Computed values

According to r2SCAN+rVV10, a surface Ti atom (bonded to 5 N, and to C of the adsorbate; 0.1 Å above the adsorbate-free surface's top heavy atom) beside the adsorbed product of the step GaEt3 → GaEt2* + Et* on clean (100)-oriented TiN surface (coverage 0.86 per nm²) (remark: the product may have lower forms) has a Ti-N bond length (min) of 2.10 Å, a longest Ti–N bond length of 2.25 Å and a Ti(surface)-C(adsorbate) bond distance of 2.20 Å.